Computed values

1. HgInAsS in R3m: PBEsol mass per unit volume 6.502 g/cm³, average distance from each atom to its closest neighbor 2.541 Å, unit-cell edge length a 4.252 Å, c lattice constant 20.66 Å, ⟨dNN⟩ (Hg site, 4-fold coordination) 2.617 Å
2. InAl2N2Sb in Cm, no. 8: r2SCAN mass per unit volume 4.833 g/cm³, average distance from each atom to its closest neighbor 2.042 Å, unit-cell edge length a 11.05 Å, b 3.278 Å, c lattice constant 6.358 Å, angle β between the conventional lattice vectors a and c 108.0 degrees
3. Cd3Hg3SSe5 in Cm, no. 8: HSE06 mass per unit volume 6.585 g/cm³, average distance from each atom to its closest neighbor 2.632 Å, unit-cell edge length a 22.50 Å, b 4.331 Å, c lattice constant 7.070 Å, angle β between the conventional lattice vectors a and c 90.02 degrees
4. InSbSe4 in P2/c, no. 13: rVV10 mass per unit volume 5.559 g/cm³, average distance from each atom to its closest neighbor 2.628 Å